rhombohedral PbFeO3 (R-3, #148), 2D sheet, 2L
functional: DFT-LDA
magnetic moment: 0.4 μB per atom

orthorhombic W2Ta3N5 (Amm2, #38), neutral N vacancy defect (v_N) (site 3 of 5), pure-element reservoirs, 50-atom supercell
functional: r²SCAN
formation energy: 2.8 eV

Sc2CrF8 (C2/m), (110) surface, 10.2 Å film
functional: r²SCAN
magnetic moment: 0.4 μB per atom

cubic InAgLaMg (F-43m, #216)
functional: GGA-PBEsol
density of states within about 0.4 eV of the Fermi level: 0.425 states/eV per atom

WTaC2, (11-20) surface slab, slab thickness of about 7 Å
functional: optB88-vdW
work function: 4.7 eV

ZrTaNb2 (P4/mmm), neutral Zr vacancy, 32-atom cell, from the pure elements
functional: r²SCAN
formation energy: 2.7 eV

(100)-oriented tetragonal Co2HoSi2 surface (I4/mmm, #139), t_film = 3.8 Å
functional: r²SCAN
remark: doubtful
work function: 4.2 eV

RhAs (Pnma), (100) surface, 8.4 Å film
functional: TM
remark: doubtful: it includes the strain energy of another functional's geometry
surface energy: 1.9 J/m²

monoclinic ordered W0.5Mo0.5S0.5Te1.5 (Cm, #8), I-for-Te substitution (I_Te) (site 1 of 3), substituted fraction x = 1/12
functional: rVV10
remark: doubtful: it relaxed to a cell whose proportions differ from the given one's by over 8%
calculated gap between filled and empty levels: 0.000 eV

(110)-oriented cubic PdBi2 surface (Fm-3m, #225), t_film = 14.3 Å
functional: r2SCAN+SOC
remark: doubtful
density of states within about 0.2 eV of the Fermi level: 0.468 states/eV per atom

TlMnAsI6 (P312), (11-20) surface, 3.7 Å film
functional: GAM
magnetic moment: 0.6 μB per atom

orthorhombic PdLa3 (Cmcm, #63)
functional: r²SCAN
volume: 31 Å³ per atom